When monoclinic RhSc4Zr (space group C2/m) is calculated with BEEF-vdW, the density of states N(E) averaged over approximately E_F ± 0.2 eV is 1.024 states/eV per atom.
We ran MACE-MPA-0 (machine-learned potential) on tetragonal AuCu4Y5 (space group P4/mmm) and found that its lowest zone-centre optic mode frequency (negative when imaginary) is 38.88 1/cm.
We ran r2SCAN+rVV10 on tetragonal I2Rb (space group I4/mmm) and found that its average volume per atom is 47.1 Å³ per atom.
When tetragonal NiP2Si (space group P-4m2) is calculated with DFT-PBEsol, the density of states N(E) averaged over approximately E_F ± 0.4 eV is 0.400 states/eV per atom.
When monoclinic Al5Cu2NiRu2 (space group Cm) is calculated with PET-OMat-S (machine-learned potential), the average volume per atom is 14.3 Å³ per atom.
When the tetragonal Au5Cu4Ge (101) surface (space group P4/mmm) (thickness t = 6.1 Å) is calculated with DFT-HSE06 (remark: doubtful: it includes the strain energy of another functional's geometry), the surface energy per unit area is 0.95 J/m².
When Cd substituting for In in InGa5BAs7 (space group R3m) (1 in 4) is calculated with DFT-r2SCAN (remark: doubtful: it includes the strain energy of another functional's geometry), the substitution energy is 0.67 eV.
We ran DFT-PBEsol on a (001) film of HfIn2 (about 13 Å thick) and found that its density of states N(E) averaged over approximately E_F ± 0.2 eV is 0.425 states/eV per atom.
We ran DFT-r2SCAN on a neutral vacant platinum site (site 2 of 5) in tetragonal Pt14TaV (space group P4/mmm) (32-site supercell, all Δμ = 0 relative to the elemental phases) and found that its defect formation energy is 0.62 eV.
When a neutral vacant gallium site in hexagonal FeGa2Zr6 (space group P-62m) (27-site supercell, all Δμ = 0 relative to the elemental phases) is calculated with DFT-PBEsol, the defect formation energy is 3.07 eV.
We ran optB86b-vdW on a neutral vacant selenium site (3-fold site) in monoclinic HfK2Li2Se4 (space group C2/m) (27-site supercell, all Δμ = 0 relative to the elemental phases) (remark: doubtful: it includes the strain energy of another functional's geometry) and found that its defect formation energy is 3.92 eV.
We ran DFT-r2SCAN on NbMoB (space group P21/m) and found that its lattice parameter a is 3.254 Å, its lattice parameter b is 3.170 Å, its c is 7.662 Å, its density is 8.583 g/cm³, its mean NN distance is 2.263 Å and its average distance d_avg from Mo to the 9 nearest atoms is 2.746 Å.